Computed values

Formula  Case  Method  Remark  Energy of molecular adsorption, with negative values meaning bound [eV]
methylated amorphous SiO2 with 2.8 Si-CH3/nm² and 1.4 OH/nm² (model of SiOCH)  dimethylamine adsorbed on a full inhibitor layer of (dimethylamino)trimethylsilane (bound by SiMe3(NMe2) + H* → SiC3H9* + C2H7N; 0.7 per nm²), 1.45 nm² cell  ωB97M-V//r2SCAN+rVV10  r2SCAN+rVV10 missed its lab check on layers' densities and losses; one patch of a glass that a learned potential made; the slab may have a lower form  -0.37
clean ruthenium (0001) surface  tricarbonyl(trimethylenemethane)ruthenium adsorbed on a full inhibitor layer of benzenethiol (bound by PhSH → C6H5S* + ½ H2; 1.9 per nm²), 1.57 nm² cell  r2SCAN+rVV10  not checked against measurements  -0.63
amorphous HfO2 with 6.7 OH/nm²  tetrakis(dimethylamido)hafnium adsorbed on a full inhibitor layer of HCOOH (bound by HCOOH + OH* → CHO2* + H2O; 6.7 per nm²), less one molecule per cell,, 1.19 nm² cell  rev-vdW-DF2//r2SCAN+rVV10  not checked against measurements; one patch of a glass that a learned potential made  -1.04
clean tungsten (110) surface  bis(ethylcyclopentadienyl)ruthenium adsorbed on a full inhibitor layer of aniline (bound by aniline → C6H6N* + ½ H2; 2.7 per nm²), less one molecule per cell,, 1.48 nm² cell  rev-vdW-DF2//r2SCAN+rVV10  not checked against measurements  -0.94
clean TiN (100) facet  Mo(CO)6 adsorbed on a full inhibitor layer of butylphosphonic acid (bound by BuPO3H2 → PC4H10O3* + ½ H2; 5.6 per nm²), 1.78 nm² cell  rev-vdW-DF2//r2SCAN+rVV10  not checked against measurements  -0.24